DFT results

Compound, System, Method, Remark, Energy of the conduction valley at K relative to the band edge in the undoped host [eV], Doping-induced change in the K conduction-valley energy relative to the CBM [eV], Energy of the K valence-band valley below the valence-band maximum in the undoped host [eV], Shift on doping of the K hole-valley depth below the valence band maximum [eV]
"2H-MoTe₂:S (P63/mmc, [S] = 5.4×10²⁰ cm⁻³, 2.08% of Te sites)", "bulk layered crystal, periodic array of neutral dopants, at the undoped r2SCAN+rVV10 lattice, no spin-orbit coupling", TASK on r2SCAN+rVV10 geometries, not checked against measurements, 0.027, -0.021, 0.038, 0.034